When LaCaSe2 [I4_1/amd, no. 141] is calculated with PBEsol, the lowest optical phonon at the zone centre (negative if imaginary) is 70.88 cm⁻¹.

We ran rVV10 on Cr2NbSe6 [C2/m, no. 12] and found that its lowest optical phonon at the zone centre (negative if imaginary) is 46.58 cm⁻¹.

We ran PET-OMat-S (machine-learned potential) on InAu3Sc2 [P-3m1, no. 164] and found that its lowest optical phonon at the zone centre (negative if imaginary) is 34.73 cm⁻¹.

When Nb3Ge2 [P4/mbm, no. 127] is calculated with PBEsol, the lowest optical phonon at the zone centre (negative if imaginary) is 77.73 cm⁻¹.

When Zn6NiIrBa2 [R-3m, no. 166] is calculated with PBEsol, the lowest optical phonon at the zone centre (negative if imaginary) is 41.74 cm⁻¹.

We ran PBEsol on NiAgCu4Al2 [R3m] and found that its lowest optical phonon at the zone centre (negative if imaginary) is 70.56 cm⁻¹.

When VNb2Ti [F-43m, no. 216] is calculated with SevenNet-0 (machine-learned potential), the lowest optical phonon at the zone centre (negative if imaginary) is 107.7 cm⁻¹.

We ran SevenNet-l3i5 (machine-learned potential) on Ti6In2O [Fm-3m] and found that its lowest optical phonon at the zone centre (negative if imaginary) is 104.2 cm⁻¹.

When Sn2AgAuCo [P3m1, no. 156] is calculated with PBEsol, the lowest optical phonon at the zone centre (negative if imaginary) is 72.50 cm⁻¹.

When Hg3Cd2Te5 [Imm2, no. 44] is calculated with MACE-MPA-0 (machine-learned potential), the lowest optical phonon at the zone centre (negative if imaginary) is 24.14 cm⁻¹.

When CuAuF6 [R-3, no. 148] is calculated with PET-MAD-S 1.6+D3(BJ) (machine-learned potential), the lowest optical phonon at the zone centre (negative if imaginary) is 96.09 cm⁻¹.

When CrW4Ta3 [P4/mmm, no. 123] is calculated with PBEsol, the lowest optical phonon at the zone centre (negative if imaginary) is 55.37 cm⁻¹.